First-principles data

Task: estimate the DFT (PBEsol) result for AgGePSe (No. 160).
Answer: heat of formation -0.02 eV per atom